Task: estimate the ωB97M-V/C-PCM//B3LYP-D4 result for the aqueous cleavage of the Si-O bond of Si(OH)3-OSi(OH)3 (a cluster model of SiO2) by H3PO4 (4 further explicit waters, etchant at 1 mol/L, an alternative to the lowest path found, associative path) (remark: this method missed its lab check).
Answer: ΔG‡(25 °C, largest rise from reactants or any earlier minimum) 76.9 kJ/mol

Q: What does ωB97M-V/SMD//B3LYP-D4 give for the aqueous cleavage of the Si-H bond of Si-H on the dimer of a nine-atom cage cut from Si(100) and capped with H (a cluster model of silicon) by NH2O⁻ (3 further explicit waters, etchant at 1 mol/L, an alternative to the lowest path found, associative path) (remark: this method missed its lab check)?
A: The ΔG‡(25 °C, largest rise from reactants or any earlier minimum) is 77.4 kJ/mol.

Task: estimate the ωB97M-V/C-PCM//B3LYP-D4 result for the cleavage of the Si–H bond in the Si(SiH₃)₃–H cluster model of silicon by F⁻ in aqueous solution (2 further explicit waters, etchant at 1 mol/L, associative path) (remark: this method missed its lab check).
Answer: ΔG‡(25 °C, largest rise from reactants or any earlier minimum) 109.5 kJ/mol and log₁₀(k_TST/s⁻¹) per bond (25 °C, [etchant] = 1 M) -6.4

Q: What does ωB97M-V/SMD//B3LYP-D4 give for the oxidation of the Ga–P bond in the GaP cluster model Ga(OH)₂(H₂O)-PH₂ by H₂O₂ in aqueous solution (2 further explicit waters, etchant at 1 mol/L, multistep oxidation) (remark: this method missed its lab check; probably too high, as this functional overestimates saddles with a long O-O bond; the metal has fewer neighbors than in many solids, so may react far more easily than its film; the metal may hold too few waters; ωB97M-V's barriers on metals are below measured ones)?
A: The ΔG‡(25 °C, largest rise from reactants or any earlier minimum) is 94.4 kJ/mol and the log₁₀(k_TST/s⁻¹) per bond (25 °C, [etchant] = 1 M) is -3.7.

Q: What does PBE0-D3(BJ)/SMD//B3LYP-D4 give for the aqueous cleavage of the Ga-O bond of Ga(OH)2(H2O)-OIn(OH)2(H2O) (a cluster model of an oxide of In, Ga, Zn or Sn, such as IGZO or ITO) by HF2⁻ (3 further explicit waters, etchant at 1 mol/L, an alternative to the lowest path found, a path on which the metal first binds the new group) (remark: this method missed its lab check; the metal has fewer neighbors than in many solids, so may react far more easily than its film; the metal may hold too few waters; ωB97M-V's barriers on metals are below measured ones; forms with a further bridge, which can be much lower, were left out)?
A: The ΔG‡(25 °C, largest rise from reactants or any earlier minimum) is 35.0 kJ/mol.

Q: What does ωB97M-V/C-PCM//B3LYP-D4 give for the aqueous oxidation of the Si-Si bond of Si(SiH3)(OH)2-SiH3 (a cluster model of silicon) by HO2⁻ (no further explicit waters, etchant at 1 mol/L, an alternative to the lowest path found, multistep oxidation) (remark: this method missed its lab check; with so few waters the barrier may be far off)?
A: The ΔG‡(25 °C, largest rise from reactants or any earlier minimum) is 35.9 kJ/mol.

Task: estimate the r²SCAN-D4/SMD//B3LYP-D4 result for H₃O⁺-assisted hydrolysis of Zn(OH)(H₂O)₂–SH (a cluster mimicking ZnS) at the Zn–S bond in water (3 further explicit waters, etchant at 1 mol/L, hydrolysis) (remark: this method missed its lab check; the metal has fewer neighbors than in many solids, so may react far more easily than its film; the metal may hold too few waters; ωB97M-V's barriers on metals are below measured ones).
Answer: ΔG‡(25 °C, largest rise from reactants or any earlier minimum) 55.9 kJ/mol and log₁₀(k_TST/s⁻¹) per bond (25 °C, [etchant] = 1 M) 3.0

Q: What does PBE0-D3(BJ)/SMD//B3LYP-D4 give for the wet chemical oxidation of the Si-Si bond in silicon (cluster model SiH₂(SiH₃)-SiH₃) by aqueous HO₂⁻ (6 further explicit waters, etchant at 1 mol/L, multistep oxidation) (remark: this method missed its lab check)?
A: The ΔG‡(25 °C, largest rise from reactants or any earlier minimum) is 53.6 kJ/mol and the log₁₀(k_TST/s⁻¹) per bond (25 °C, [etchant] = 1 M) is 3.4.

Task: estimate the ωB97M-V/C-PCM//B3LYP-D4 result for the aqueous cleavage of the Si-H bond of SiH(CH3)2-H (a cluster model of hydrogen-rich SiC or SiCO) by HF (3 further explicit waters, etchant at 1 mol/L, direct path with no adduct) (remark: this method missed its lab check).
Answer: ΔG‡(25 °C, largest rise from reactants or any earlier minimum) 116.2 kJ/mol and log₁₀(k_TST/s⁻¹) per bond (25 °C, [etchant] = 1 M) -7.6

Task: estimate the ωB97M-V/SMD//B3LYP-D4 result for the GeH(SiH₃)(OH)-SiH₃ + HF₂⁻ + NH₄⁺ reaction (aqueous, Ge-Si cleavage, SiGe cluster model) (3 further explicit waters, etchant at 1 mol/L, its parts already together, direct path with no adduct) (remark: this method missed its lab check; ωB97M-V's barriers for Ge and SiGe are far above those from measured etch rates).
Answer: ΔG‡(25 °C, largest rise from reactants or any earlier minimum) 143.9 kJ/mol and base-10 logarithm of the per-bond Eyring rate in s⁻¹ at 25 °C and a pre-associated etchant concentration of 1 mol L⁻¹ -12.4

Task: estimate the r²SCAN-D4/SMD//B3LYP-D4 result for HF₂⁻-mediated Si–O bond scission in aqueous SiF₃-OTi(OH)₃ (a molecular model of titanium silicate) (3 further explicit waters, etchant at 1 mol/L, an alternative to the lowest path found, associative path) (remark: this method missed its lab check; the metal has fewer neighbors than in many solids, so may react far more easily than its film; the metal may hold too few waters; forms with a further bridge, which can be much lower, were left out).
Answer: ΔG‡(25 °C, largest rise from reactants or any earlier minimum) 66.9 kJ/mol

Q: What does PBE0-D3(BJ)/SMD//B3LYP-D4 give for the aqueous cleavage of the Si-C bond of SiF₃-CH₂F (a cluster model of a low-k film, as made or after a plasma) by HF₂⁻ (3 further explicit waters, etchant at 1 mol/L, associative path) (remark: this method missed its lab check)?
A: The ΔG‡(25 °C, largest rise from reactants or any earlier minimum) is 101.2 kJ/mol and the log₁₀(k_TST/s⁻¹) per bond (25 °C, [etchant] = 1 M) is -4.9.

Task: estimate the ωB97M-V/SMD//B3LYP-D4 result for the aqueous-phase Si-H oxidation of Si(OH)₃-H by H₂O₂ with NH₃ (3 further explicit waters, etchant at 1 mol/L, its parts already together, multistep oxidation) (remark: this method missed its lab check; probably too high, as this functional overestimates saddles with a long O-O bond).
Answer: ΔG‡(25 °C, largest rise from reactants or any earlier minimum) 85.9 kJ/mol and base-10 logarithm of the per-bond Eyring rate in s⁻¹ at 25 °C and a pre-associated etchant concentration of 1 mol L⁻¹ -2.3

Task: estimate the ωB97M-V/SMD//B3LYP-D4 result for H₃O⁺-assisted hydrolysis of GeH₂(OH)–SeGeH₃ (a cluster mimicking GeSe) at the Ge–Se bond in water (3 further explicit waters, etchant at 1 mol/L, an alternative to the lowest path found, associative path) (remark: this method missed its lab check; a structure keeps a stray imaginary mode; probably too high, as the hydronium must stay beside the bond).
Answer: ΔG‡(25 °C, largest rise from reactants or any earlier minimum) 103.1 kJ/mol

Task: estimate the r²SCAN-D4/SMD//B3LYP-D4 result for the aqueous cleavage of the Ge-Ge bond of GeH₂(OH)-GeH₃ (a cluster model of germanium) by acid hydrolysis with H₃O⁺ (3 further explicit waters, etchant at 1 mol/L, direct path with no adduct) (remark: this method missed its lab check; probably too high, as the hydronium must stay beside the bond; ωB97M-V's barriers for Ge and SiGe are far above those from measured etch rates).
Answer: ΔG‡(25 °C, largest rise from reactants or any earlier minimum) 173.4 kJ/mol and log₁₀(k_TST/s⁻¹) per bond (25 °C, [etchant] = 1 M) -17.6

Task: estimate the ωB97M-V/SMD//B3LYP-D4 result for the oxidation of Si(OH)F₂-CH₃ (a cluster model of low-k organosilicate glass, OSG) at the Si-C bond by H₂O₂ in the presence of F⁻ in water (3 further explicit waters, etchant at 1 mol/L, its parts already together, multistep oxidation) (remark: this method missed its lab check; probably too high, as this functional overestimates saddles with a long O-O bond).
Answer: ΔG‡(25 °C, largest rise from reactants or any earlier minimum) 129.5 kJ/mol and base-10 logarithm of the per-bond Eyring rate in s⁻¹ at 25 °C and a pre-associated etchant concentration of 1 mol L⁻¹ -9.9

Task: estimate the PBE0-D3(BJ)/SMD//B3LYP-D4 result for aqueous-phase scission of the zirconium–oxygen bond in Zr(OH)₃-OZr(OH)₃ (a molecular model for ZrO₂) by the F⁻ ion (1 further explicit water, etchant at 1 mol/L, a path on which the metal first binds the new group) (remark: this method missed its lab check; the metal has fewer neighbors than in many solids, so may react far more easily than its film; the metal may hold too few waters; with so few waters the barrier may be far off; ωB97M-V's barriers on metals are below measured ones; forms with a further bridge, which can be much lower, were left out).
Answer: ΔG‡(25 °C, largest rise from reactants or any earlier minimum) 58.5 kJ/mol and log₁₀(k_TST/s⁻¹) per bond (25 °C, [etchant] = 1 M) 2.5

Task: estimate the PBE0-D3(BJ)/SMD//B3LYP-D4 result for H₃O⁺-assisted hydrolysis of MoO₂(OH)–OMoO₂OH (a cluster mimicking MoO₃) at the Mo–O bond in water (4 further explicit waters, etchant at 1 mol/L, hydrolysis) (remark: this method missed its lab check; the metal has fewer neighbors than in many solids, so may react far more easily than its film; the metal may hold too few waters; ωB97M-V's barriers on metals are below measured ones; forms with a further bridge, which can be much lower, were left out).
Answer: ΔG‡(25 °C, largest rise from reactants or any earlier minimum) 65.5 kJ/mol and log₁₀(k_TST/s⁻¹) per bond (25 °C, [etchant] = 1 M) 1.3

Q: What does LC-ωPBE-D3(BJ)/SMD//B3LYP-D4 give for HF-mediated Ge–Si bond scission in the SiGe model cluster GeH₂(SiH₃)-SiH₃ in water (2 further explicit waters, etchant at 1 mol/L, direct path with no adduct) (remark: this method missed its lab check; ωB97M-V's barriers for Ge and SiGe are far above those from measured etch rates)?
A: The ΔG‡(25 °C, largest rise from reactants or any earlier minimum) is 199.3 kJ/mol and the log₁₀(k_TST/s⁻¹) per bond (25 °C, [etchant] = 1 M) is -22.1.

Task: estimate the ωB97M-V/C-PCM//B3LYP-D4 result for Si–N bond scission by aqueous HF/HCl in the SiN_x model cluster Si(NH₂)₂(OH)-NH₂ (3 further explicit waters, etchant at 1 mol/L, its parts already together, associative path) (remark: this method missed its lab check; ωB97M-V's Si-N barriers are far below those from measured etch rates).
Answer: ΔG‡(25 °C, largest rise from reactants or any earlier minimum) 25.8 kJ/mol and base-10 logarithm of the per-bond Eyring rate in s⁻¹ at 25 °C and a pre-associated etchant concentration of 1 mol L⁻¹ 8.3

Task: estimate the r²SCAN-D4/SMD//B3LYP-D4 result for the aqueous cleavage of the Ge-O bond of Ge(OH)-OGeOH (a cluster model of GeO) by HCl (3 further explicit waters, etchant at 1 mol/L, its parts already together, a second alternative to the lowest path found, associative path) (remark: this method missed its lab check; rough, as a constrained structure stands in for a saddle).
Answer: ΔG‡(25 °C, largest rise from reactants or any earlier minimum) 38.7 kJ/mol

Task: estimate the ωB97M-V/C-PCM//B3LYP-D4 result for Si–O scission in Si(OH)₃-OH by H₃PO₄(aq) (no further explicit waters, etchant at 1 mol/L, an alternative to the lowest path found, associative path) (remark: this method missed its lab check).
Answer: ΔG‡(25 °C, largest rise from reactants or any earlier minimum) 60.0 kJ/mol

Q: What does PBE0-D3(BJ)/SMD//B3LYP-D4 give for the aqueous cleavage of the Si-H bond of SiH2(CH3)-H (a cluster model of hydrogen-rich SiC or SiCO) by F⁻ (3 further explicit waters, etchant at 1 mol/L, an alternative to the lowest path found, associative path) (remark: this method missed its lab check; rough, as a constrained structure stands in for a saddle)?
A: The ΔG‡(25 °C, largest rise from reactants or any earlier minimum) is 108.4 kJ/mol.

Task: estimate the DLPNO-CCSD(T)/CBS//B3LYP-D4 plus ωB97M-V/SMD solvation result for Si-H bond scission in Si(SiH₃)F₂-H by HF₂⁻ and NH₄⁺ in aqueous solution (model of silicon) (3 further explicit waters, etchant at 1 mol/L, its parts already together, associative path) (remark: this method missed its lab check).
Answer: ΔG‡(25 °C, largest rise from reactants or any earlier minimum) 45.2 kJ/mol and base-10 logarithm of the per-bond Eyring rate in s⁻¹ at 25 °C and a pre-associated etchant concentration of 1 mol L⁻¹ 4.9

Q: What does LC-ωPBE-D3(BJ)/SMD//B3LYP-D4 give for the aqueous oxidation of the Ge-H bond of GeH(SiH3)2-H (a cluster model of SiGe) by peracetic acid with HF (3 further explicit waters, etchant at 1 mol/L, its parts already together, one-step oxidation) (remark: this method missed its lab check; B3LYP-D4 and ωB97M-V disagree, so the saddle may be misplaced; ωB97M-V's barriers for Ge and SiGe are far above those from measured etch rates)?
A: The ΔG‡(25 °C, largest rise from reactants or any earlier minimum) is 144.2 kJ/mol and the base-10 logarithm of the per-bond Eyring rate in s⁻¹ at 25 °C and a pre-associated etchant concentration of 1 mol L⁻¹ is -12.5.

Task: estimate the r²SCAN-D4/SMD//B3LYP-D4 result for the aqueous oxidation of the Si-H bond of SiH(NH₂)₂-H (a cluster model of hydrogen-rich nitride or polysilazane) by HO₂⁻ (3 further explicit waters, etchant at 1 mol/L, multistep oxidation) (remark: this method missed its lab check; probably overstates the barrier, as another protonated group would leave first).
Answer: ΔG‡(25 °C, largest rise from reactants or any earlier minimum) 60.2 kJ/mol and log₁₀(k_TST/s⁻¹) per bond (25 °C, [etchant] = 1 M) 2.3

Q: What does r²SCAN-D4/SMD//B3LYP-D4 give for the Ge(OH)₃-GeH₃/H2O etch reaction (germanium cluster model, Ge-Ge bond breaking, NH₃-assisted, aqueous) (3 further explicit waters, etchant at 1 mol/L, associative path) (remark: this method missed its lab check; ωB97M-V's barriers for Ge and SiGe are far above those from measured etch rates)?
A: The ΔG‡(25 °C, largest rise from reactants or any earlier minimum) is 94.1 kJ/mol and the log₁₀(k_TST/s⁻¹) per bond (25 °C, [etchant] = 1 M) is -3.7.

Q: What does ωB97M-V/C-PCM//B3LYP-D4 give for HF-mediated Zr–O bond scission in the ZrO₂ model cluster Zr(OH)₃-OZr(OH)₃ in water (6 further explicit waters, etchant at 1 mol/L, a second alternative to the lowest path found, a path on which the metal first binds the new group) (remark: this method missed its lab check; the metal has fewer neighbors than in many solids, so may react far more easily than its film; the metal may hold too few waters; ωB97M-V's barriers on metals are below measured ones; forms with a further bridge, which can be much lower, were left out)?
A: The ΔG‡(25 °C, largest rise from reactants or any earlier minimum) is 77.9 kJ/mol.

Q: What does ωB97M-V/SMD//B3LYP-D4 give for the aqueous oxidation of the Si-Si bond of Si(NH2)3-SiH3 (a cluster model of silicon-rich nitride) by H2O2 (3 further explicit waters, etchant at 1 mol/L, multistep oxidation) (remark: this method missed its lab check)?
A: The ΔG‡(25 °C, largest rise from reactants or any earlier minimum) is 48.1 kJ/mol, the log₁₀(k_TST/s⁻¹) per bond (25 °C, [etchant] = 1 M) is 4.4 and the log k2 (Eyring, per bond, k2 in M⁻¹ s⁻¹, 25 °C, infinite dilution) is 4.4.

Task: estimate the ωB97M-V/C-PCM//B3LYP-D4 result for H₃PO₄-mediated Si–O bond scission in the SiO₂ model cluster Si(OH)₂F-OSiH₃ in water (6 further explicit waters, etchant at 1 mol/L, associative path) (remark: this method missed its lab check).
Answer: ΔG‡(25 °C, largest rise from reactants or any earlier minimum) 71.7 kJ/mol and log₁₀(k_TST/s⁻¹) per bond (25 °C, [etchant] = 1 M) 0.2

Task: estimate the ωB97M-V/SMD//B3LYP-D4 result for the aqueous InF₂(H₂O)-OIn(OH)₂(H₂O) + HF + H₃O⁺ reaction (In–O cleavage, In₂O₃ cluster model) (3 further explicit waters, etchant at 1 mol/L, its parts already together, an alternative to the lowest path found, a path on which the metal first binds the new group) (remark: this method missed its lab check; the metal has fewer neighbors than in many solids, so may react far more easily than its film; the metal may hold too few waters; ωB97M-V's barriers on metals are below measured ones; forms with a further bridge, which can be much lower, were left out).
Answer: ΔG‡(25 °C, largest rise from reactants or any earlier minimum) 54.8 kJ/mol

Task: estimate the LC-ωPBE-D3(BJ)/SMD//B3LYP-D4 result for the hydrolysis of the Si–O bond of Si(CH₃)(OH)₂-OSiH₃ (a low-k organosilicate cluster model) in aqueous solution (1 further explicit water, in pure water, an alternative to the lowest path found, associative path) (remark: this method missed its lab check).
Answer: ΔG‡(25 °C, largest rise from reactants or any earlier minimum) 129.0 kJ/mol